DFT results

r2SCAN+rVV10 gives the band of the antisymmetric C-H stretch of CH3 bonded to Al and Si (one mode per cell) at the reacting site after the step SiMe3(NMe2) → SiMe3* + NMe2* on bare AlN(10-10) (0.9 nm² cell) (remark: the product may have lower forms) a mean length of the stretching bonds of 1.104 Å and a Cartesian force constant between the bond's two atoms (along the bond) of 27.8 eV/Å².
GGA-PBEsol gives the band of the Si-H stretch of SiH bonded to three Si (one mode per cell) at the reacting site after the step SiHCl3(g) → SiCl3* + H* (at the two atoms of one dimer (bare Si and bare Si)) on clean (2 × 1) Si(001) surface (in-plane cell area of 2.4 nm²) (remark: the product may have lower forms) a mean length of the stretching bonds of 1.507 Å.
GGA-PBEsol gives the band of the O-H stretch of weakly hydrogen-bonded OH bonded to Si (one mode per cell) at the reacting site after the step O-H* + SiMe3(NMe2) → O-SiMe3* + HNMe2 on OH-terminated 4H-SiC(0001) (one OH per surface Si atom) (in-plane cell area of 1.0 nm²) (remark: an idealized termination; the product may have lower forms) a mean length of the stretching bonds of 0.982 Å.
r2SCAN+rVV10 gives the band of the O-H stretch of hydrogen-bonded OH bonded to two Al (one mode per cell) at the reacting site after the step O-H* + O-HfCl3* → (O)2HfCl2* + HCl (earlier: HfCl4 binds at O-H and loses Cl as HCl) on hydroxylated alpha-Al2O3 (0001) carrying 15.3 × 10¹⁴ bridging OH/cm² (in-plane cell area of 1.4 nm²) (remark: the product may have lower forms) a mean length of the stretching bonds of 0.969 Å, a Cartesian force constant between the bond's two atoms (along the bond) of 45.6 eV/Å² and a hydrogen-bond length from H to O of 2.12 Å.
rev-vdW-DF2 gives the band of the C-C stretch of CH bonded to two C and Hf (2 modes per cell) at the reacting site after the step O-H* + HfCp(NMe2)3 → O-Hf(C5H5)(NMe2)2* + HNMe2 on α-cristobalite SiO2(101) with a single-silanol density of 4.9 nm⁻² (in-plane cell area of 1.6 nm²) (remark: the product may have lower forms) a mean length of the stretching bonds of 1.421 Å.
GGA-PBEsol gives the band of the C-H stretch of CH3 bonded to N (the highest in wavenumber of 3 such; one mode per cell) at the reacting site after the step SiMe3(NMe2) → SiMe3* + NMe2* on adsorbate-free (-111) face of monoclinic-phase HfO2 (in-plane cell area of 1.3 nm²) (remark: the product may have lower forms) a mean length of the stretching bonds of 1.098 Å.
GGA-PBEsol predicts that the band of the symmetric N-H stretch of weakly hydrogen-bonded NH2 bonded to Si (3 modes per cell) at the reacting site before the step N-H* + Si(nPr)Cl3 → N-Si(nPr)Cl2* + HCl on β-Si3N4(0001) with NH2 and NH coverages of 6.0 and 6.0 nm⁻² (in-plane cell area of 1.5 nm²) has a mean length of the stretching bonds of 1.023 Å.
r2SCAN+rVV10 predicts that the band of the antisymmetric Ge-H stretch of GeH3 bonded to Si (one mode per cell) at the reacting site after the step GeH4(g) → GeH3* + H* (at the two atoms of one dimer (bare Si and bare Si)) on clean Si0.25Ge0.75(001)-2×1 (2.5 nm² cell) (remark: the product may have lower forms) has a mean length of the stretching bonds of 1.529 Å and a Cartesian force constant between the bond's two atoms (along the bond) of 15.7 eV/Å².
rev-vdW-DF2 gives the band of the antisymmetric C-H stretch of CH3 bonded to Si (6 modes per cell) at the reacting site after the step O-H* + SiMe3(NMe2) → O-SiMe3* + HNMe2 on (0001) facet of hexagonal wurtzite ZnO hydroxylated to 5.6 bridging OH sites per nm² (in-plane cell area of 1.1 nm²) (remark: the slab has an unscreened polarization field; the product may have lower forms) a mean length of the stretching bonds of 1.104 Å.
GGA-PBEsol predicts that the band of the Si-H stretch of SiH bonded to three Ge (one mode per cell) at the reacting site before the step Si-H* + HfCl4 → Si-HfCl3* + HCl on Si0.5Ge0.5(100)-(2×1):H (one H bonded to each dimer atom) (in-plane cell area of 1.2 nm²) (remark: one random arrangement of the alloy) has a mean length of the stretching bonds of 1.506 Å.